crystal	symmetry	case	theory	result
monoclinic ordered GaTe0.25Se0.75	P2/m	+1.5% (001) biaxial strain	PET-MAD-S 1.6+D3(BJ) (machine-learned potential)	volume 26.5 Å³ per atom
ZrMoN2	R-3m	-	RPBE	density of states within about 0.2 eV of the Fermi level 0.536 states/eV per atom